r2SCAN+rVV10//rev-vdW-DF2 run on N2H4* → NH2NH* + H* on EtCp-precovered Rh(211) (1.7 EtCp/nm²), supercell area of 1.78 nm² (remark: the same calculation in rev-vdW-DF2 missed its lab check on clean surfaces' barriers; any barrier to entering the layer is left out; the slab's lower magnetic state isn't used) finished: energy of the transition state relative to the gas-phase reactant = -0.94 eV
RPBE//rev-vdW-DF2 run on (CH3)3CNH2* → CH3C(CH2)(CH3)NH2* + H* on Ru(0001) with 3.1 nm⁻² of preadsorbed N,N'-dimethylacetamidinate, 1.59 nm² cell, Me-amd: N,N'-dimethylacetamidinate finished: energy of the transition state relative to the gas-phase reactant = 3.51 eV